Computed values

compound, method, remark, result
TiW(100) [bcc (100)]/boron carbide (010) interface, r2SCAN+rVV10 with HSE06 band edges, this method failed a lab check: a barrier's change between two metals on one substrate, n-type barrier height 2.47 eV; p-type barrier height 1.32 eV
VRh3/InGaAs2(001), r2SCAN with HSE06 band edges, this method failed its lab check, n-type barrier height 0.18 eV; p-type barrier height 0.34 eV
ruthenium aluminide (110)/single-layer lead iodide contact, r2SCAN+rVV10 with HSE06 band edges, "the sheet didn't stay whole; this method failed a lab check: a barrier's change between two contacts, against spectra", n-type barrier height 0.38 eV
amorphous Ti0.8Al0.2O1.9 on monolayer MoSe2, r2SCAN with hybrid band edges, a learned potential made the glass; this method failed its lab check, "conduction band offset (CBO, Ti0.8Al0.2O1.9 relative to MoSe2) 0.21 eV"
monolayer BiOBr on Co(0001), r2SCAN+rVV10 with HSE06 band edges, "this method failed a lab check: a barrier's change between two contacts, against spectra", n-type barrier height -0.51 eV
rhodium ditelluride/single-layer bismuth oxyiodide contact, r2SCAN+rVV10 with HSE06 band edges, "this method failed a lab check: a barrier's change between two contacts, against spectra", n-type barrier height 0.113 eV
zirconium/InAlAs2(110), r2SCAN with HSE06 band edges, this method failed a lab check: a barrier's change between two contacts on one III–V crystal; this method failed a lab check: a barrier's change between two nitrides or other such compounds on Si or Ge, n-type barrier height 0.35 eV; p-type barrier height 1.01 eV
ScGa3/InGaAs2(001), r2SCAN with HSE06 band edges, this method failed its lab check, n-type barrier height -0.22 eV; p-type barrier height 0.74 eV
4H-SiC/amorphous Sr0.8Al0.2O1.1 interface, r2SCAN with hybrid band edges, a learned potential made the glass; this method failed a lab check: barrier for electrons, "conduction band offset (CBO, Sr0.8Al0.2O1.1 relative to 4H-SiC) -0.041 eV"